First-principles data

Compound	System	Method	Remark	Result
amorphous Al2O3 surface with an OH density of 7.2 nm⁻²	reaction O-H* + WCl5 → O-WCl4* + HCl at a full inhibitor layer of bis(dimethylamino)dimethylsilane (bound by SiMe2(NMe2)2 + H* → SiC4H12N* + C2H7N; 1.8 per nm²), less one molecule per cell,, 1.11 nm² surface unit cell, gas-phase pressure of 10 Pa	transition-state theory on rev-vdW-DF2//r2SCAN+rVV10	not checked against measurements; one patch of a glass that a learned potential made; the slab has a lower form; with estimated vibrations	Arrhenius activation energy of the surface reaction starting from the adsorbed state at 400 °C 0.57 eV; log10 of the first-order rate constant for reaction of the adsorbed species, in s⁻¹, at 400 °C 9.6; log10 of the rate constant of the reverse reaction in s⁻¹ at 400 °C 8.2; log10 of the reaction probability per impingement at T = 400 °C 0.0
clean W(110)	reaction HfCp2Me2 → Hf(C5H5)2Me* + Me* (HfCp2Me2 = bis(cyclopentadienyl)dimethylhafnium) at a full inhibitor layer of trimethoxy(propyl)silane (bound by Si(nPr)(OMe)3 → SiC5H13O2* + CH2O* + ½ H2; 2.0 per nm²), 1.48 nm² surface unit cell, gas-phase pressure of 10 Pa	transition-state theory on r2SCAN+rVV10	not checked against measurements; an unconfirmed saddle; the inhibitors move aside, over an unknown barrier; with estimated vibrations	Arrhenius activation energy of the surface reaction starting from the adsorbed state at 250 °C 1.57 eV; log10 of the frequency factor for reaction of the adsorbed molecule in s⁻¹ at 250 °C 10.0; log10 of the first-order rate constant for reaction of the adsorbed species, in s⁻¹, at 250 °C -5.1; log10 of the gross forward rate per site in s⁻¹ at 250 °C, not corrected for the reverse reaction -12.1
β-Si3N4(0001) surface terminated with 6.0 OH nm⁻² and 6.0 NH nm⁻²	reaction O-H* + MoO2(acac)2 → O-MoO2(acac)* + Hacac (MoO2(acac)2 = bis(acetylacetonato)dioxomolybdenum), 1.50 nm² surface unit cell, gas-phase pressure of 10 Pa	transition-state theory on optB88-vdW//r2SCAN+rVV10	r2SCAN+rVV10 missed its lab check on sticking probabilities; the slab has a lower form	Arrhenius activation energy of the surface reaction starting from the adsorbed state at 250 °C 0.64 eV; log10 of the first-order rate constant for reaction of the adsorbed species, in s⁻¹, at 250 °C 6.4; log10 of the rate constant of the reverse reaction in s⁻¹ at 250 °C 9.1; log10 of the reaction probability per impingement at T = 250 °C 0.0
clean Cu(111)	reaction Hf(NEtMe)4 → C12H31HfN4* + H* (by C-H scission; Hf(NEtMe)4 = tetrakis(ethylmethylamido)hafnium) at a full inhibitor layer of ethanol (bound by EtOH → C2H5O* + ½ H2; 4.7 per nm²), less one molecule per cell,, 1.48 nm² surface unit cell, gas-phase pressure of 10 Pa	transition-state theory on rev-vdW-DF2//r2SCAN+rVV10	not checked against measurements; with estimated vibrations	Arrhenius activation energy of the surface reaction starting from the adsorbed state at 250 °C 1.16 eV; log10 of the first-order rate constant for reaction of the adsorbed species, in s⁻¹, at 250 °C 1.2; log10 of the reaction probability per impingement at T = 250 °C -12.4